Computed values

[DFT-r2SCAN] cubic ReYbSr₂O₆ in Fm-3m, #225: log moment slope with log volume = -0.33, hydrostatic bulk modulus = 152 GPa
[DFT-r2SCAN] hexagonal Pb₃NiLa₅ in P6₃/mcm, #193: log moment slope with log volume = -0.85, hydrostatic bulk modulus = 48.5 GPa
[DFT-r2SCAN] CaLa2Rh in R-3m: log moment slope with log volume = -4.30, hydrostatic bulk modulus = 21.9 GPa
[DFT-r2SCAN] rhombohedral Al₃CoTa₂ in R-3m, #166: log moment slope with log volume = 2.11, hydrostatic bulk modulus = 179 GPa
[DFT-r2SCAN] tetragonal Ga₂ZnTi₃ in P4/mmm, #123: log moment slope with log volume = 0.94, hydrostatic bulk modulus = 121 GPa
[DFT-r2SCAN] tetragonal Sc₄La₂Ge₃O₂ in I4/mmm, #139: log moment slope with log volume = 0.87, hydrostatic bulk modulus = 88.4 GPa
[DFT-r2SCAN] ZrTi2In in P4/mmm: log moment slope with log volume = 1.73, hydrostatic bulk modulus = 95.3 GPa
[DFT-r2SCAN] rhombohedral PdAg₃F₈ in R-3m, #166: log moment slope with log volume = -0.55, hydrostatic bulk modulus = 69.4 GPa
[r²SCAN+U] orthorhombic V₄KO₁₀ in Cmcm, #63: log moment slope with log volume = 0.23, hydrostatic bulk modulus = 51.2 GPa
[DFT-r2SCAN] orthorhombic NiFe₃V₁₂ in Pmmm, #47: log moment slope with log volume = 8.51, hydrostatic bulk modulus = 175 GPa
[r²SCAN+U] Sr2FeNbO6 in Fm-3m: log moment slope with log volume = 0.05, hydrostatic bulk modulus = 173 GPa
[DFT-r2SCAN] tetragonal Sn₄Co₄ScGe₂ in I-42m, #121: log moment slope with log volume = 3.91, hydrostatic bulk modulus = 125 GPa
[DFT-r2SCAN] tetragonal In₂Ti₆N in I4/mmm, #139: log moment slope with log volume = 0.91, hydrostatic bulk modulus = 134 GPa
[DFT-r2SCAN] Fe2Al in I4/mmm: log moment slope with log volume = 0.63, hydrostatic bulk modulus = 150 GPa
[DFT-r2SCAN] Ni8Pt2Si in C2/m: log moment slope with log volume = 1.62, hydrostatic bulk modulus = 228 GPa
[DFT-r2SCAN] hexagonal Co₆MoTa in P-6m2, #187: log moment slope with log volume = 2.65, hydrostatic bulk modulus = 220 GPa